Computed values

Q: What does one-shot HSE06 on r²SCAN+rVV10 orbitals and geometries give for a free-standing (100) film of 6 cation layers cut from monoclinic (P21/c) HfO2 (in-plane lattice relaxed, with areas as cut, bare) (remark: not checked against measurements; the k-mesh can miss a band edge)?
A: The ionisation potential averaged over the two faces is 8.31 eV, the electron affinity referenced to the mean vacuum level of the two surfaces is 2.93 eV and the calculated electronic band gap (counting any surface states) is 5.38 eV.

Task: estimate the HSE06 on r²SCAN+rVV10 geometries result for an antipolar o-Hf0.5Zr0.5O2 (001) film (Pbca, freestanding, 2 cation layers thick) (indices defined for lattice constants 10.0, 5.2, 5.1 Å, hafnium and zirconium occupying alternate planes, nothing adsorbed) (remark: not checked against measurements; the film left that phase as it relaxed, and what it became depends on the search; the k-mesh can miss a band edge).
Answer: ionization potential (IP) at the face with the higher vacuum level 8.54 eV, IE (lower-E_vac face) 7.84 eV, χ (face with higher E_vac) 3.24 eV, electron affinity χ at the face with the lower vacuum level 2.53 eV and calculated electronic band gap (counting any surface states) 5.30 eV

Q: What does HSE06 on r²SCAN+rVV10 geometries give for a free-standing (111) film of 2 cation layers cut from cubic (Fm-3m) ZrO2 (bare, held to its symmetry) (remark: not checked against measurements; keeps its phase only while its symmetry is held; the k-mesh can miss a band edge)?
A: The ionisation potential averaged over the two faces is 7.91 eV, the electron affinity referenced to the mean vacuum level of the two surfaces is 2.35 eV and the calculated electronic band gap (counting any surface states) is 5.57 eV.

Task: estimate the one-shot HSE06 on r²SCAN+rVV10 orbitals and geometries result for a free-standing (100) film of 8 cation layers cut from rock salt (Fm-3m) MgO (2×2 cell, with 4 HF taken up on each face per 35 Å² cell) (remark: not checked against measurements; it may have no barrier to the lower form; sensitive to the arrangement of H; only metastable; the k-mesh can miss a band edge).
Answer: ionization potential (IP) at the face with the higher vacuum level 9.51 eV, IE (lower-E_vac face) 7.14 eV, χ (face with higher E_vac) 3.52 eV, electron affinity χ at the face with the lower vacuum level 1.15 eV and calculated electronic band gap (counting any surface states) 6.00 eV

Task: estimate the r²SCAN+rVV10 result for a free-standing (0001) film of 5 cation layers cut from layered hexagonal (P63/mmc) GaN (pristine surface, indexed using lattice parameters 3.3, 3.3 and 4.7 Å) (remark: the same calculation in HSE06 missed its lab check; the k-mesh can miss a band edge).
Answer: bulk-referenced ionization potential (average of the two surfaces) 5.00 eV

Task: estimate the one-shot HSE06 on r²SCAN+rVV10 orbitals and geometries result for a free-standing rutile (P42/mnm) TiO2(001) slab with 12 cation layers (adsorbate-free) (remark: this method missed its lab check; the k-mesh can miss a band edge).
Answer: bulk-referenced ionization potential (average of the two surfaces) 6.64 eV

Task: estimate the one-shot HSE06 on r²SCAN+rVV10 orbitals and geometries result for a free-standing (0001) film of 4 cation layers cut from hexagonal (P-3m1) La2O3 (pristine surface, indexed using lattice parameters 3.9, 3.9 and 6.1 Å) (remark: this method missed its lab check; the k-mesh can miss a band edge).
Answer: bulk-referenced ionization potential (average of the two surfaces) 6.40 eV

Q: What does one-shot HSE06 on r²SCAN+rVV10 orbitals and geometries give for a substrate-free HfO2 film with a thickness of 6 cation layers, cut parallel to the (001) plane of the polar Pca21 crystal (polar c direction, each 52 Å² 1×2 cell carrying 2 OH⁻ on its positive polar surface and as many H⁺ on its negative one, with 1 Ti in place of Hf in the outermost cation plane on the positive side) (remark: not checked against measurements; sensitive to the arrangement of H; the k-mesh can miss a band edge)?
A: The ionization potential E_vac − E_VBM at the positively polarized surface is 7.58 eV, the ionisation potential at the negatively polarised face is 6.61 eV, the χ (P⁺ surface) is 2.35 eV, the EA of the negatively polarized surface is 1.38 eV and the calculated electronic band gap (counting any surface states) is 5.23 eV.